DFT results

Compound, Symmetry, System, Method, Remark, Result
monoclinic Hf3TiS2Se6, "C2, No. 5", "sheet, 1L", PET-OMAD-S+D3(BJ) (machine-learned potential), -, cleavage energy 0.73 J/m²
tetragonal PdNiGe, "P4/nmm, No. 129", "In_Pd defect, 25% In substitution", r²SCAN+rVV10, -, density of states within about 0.4 eV of the Fermi level 0.462 states/eV per atom
triclinic MgGeF4, "P1, No. 1", "sheet, 1L", HSE06, doubtful: it includes the strain energy of another functional's geometry, energy of formation -2.86 eV per atom
rhombohedral BeZn3Se3S, "R3m, No. 160", -, PBEsol, -, energy of formation -0.73 eV per atom
magnesium metagermanate (MgGeO3), -, "(110) film, thickness ~8 Å, Se replacing the outermost O atoms", HSE06, doubtful, calculated band gap 0.68 eV
tetragonal Zr4CN3, "P4/mmm, No. 123", "(110) surface plane, 9.2-Å-thick slab", HSEsol, -, density of states within about 0.2 eV of the Fermi level 0.213 states/eV per atom
monoclinic VTaO4, "P2_1/c, No. 14", "(001) surface plane, 10.0-Å-thick slab", r²SCAN+D3(BJ), -, ionization potential 4.87 eV
Sc2ZrGa9, P4/mmm, "neutral O interstitial, 24-atom cell", r²SCAN, -, density of states within about 0.4 eV of the Fermi level 0.353 states/eV per atom
Cu4In4Te3SeS4, P1, -, vdW-DF2, -, energy of mixing from CuInSeS and CuInTeS in the P1 structure 3.516 meV/atom
rhombohedral PdNiCu2, "R-3m, No. 166", "(10-10) surface plane, 4.5-Å-thick slab", HSE06, doubtful, work function 4.49 eV
hexagonal Bi2Ge3O9, "P6_3/m, No. 176", "Mg_Bi defect, 1 out of 4", DD-r²SCANH, doubtful, net spin moment of the cell 1 μB
rhombohedral U2S3OCl4, "R3m, No. 160", -, MACE-MPA-0+D3(BJ) (machine-learned potential), -, volume 25.4 Å³ per atom